At the GGA-PBE level, LaSbO3 (P21/m) (on the lattice of LaAsO3) shows a lowest optical-branch frequency at the BZ center (negative for an imaginary mode) of -58.26 1/cm.

According to PET-OMat-S (machine-learned potential), Sn5Si3C4 (Pm) has a lowest optical-branch frequency at the BZ center (negative for an imaginary mode) of 62.27 1/cm.